Computed values

At the HSE06 hybrid DFT level, Mg6S5Se in C2/m, monoclinic shows a calculated smallest direct gap of 3.627 eV, a shear modulus (Hill average) of 54.38 GPa, a Young's modulus (Hill average) of 132.4 GPa, a Poisson's ratio (Hill average) of 0.218, a longitudinal speed of sound in a polycrystal of 7.117 km/s and a transverse speed of sound in a polycrystal of 4.275 km/s.